DFT (PBEsol) run on tetragonal CoCuAl3 (I4mm, No. 107), +2% biaxial strain parallel to (001) finished: unit cell dimension a = 2.896 Å, length of lattice vector c = 15.54 Å, ρ = 5.186 g/cm³, average distance from each atom to its closest neighbor = 2.496 Å, shortest bond length from Co to its first coordination sphere = 2.449 Å, maximum first-shell Co–neighbour separation r_max = 2.471 Å
DFT (PBE) run on SrIn2 (P63/mmc), +2% uniaxial strain along [1-100] finished: unit cell dimension a = 5.167 Å, length of lattice vector c = 8.117 Å, ρ = 5.689 g/cm³, average distance from each atom to its closest neighbor = 3.156 Å, shortest bond length from In to its first coordination sphere = 3.039 Å, maximum first-shell In–neighbour separation r_max = 3.869 Å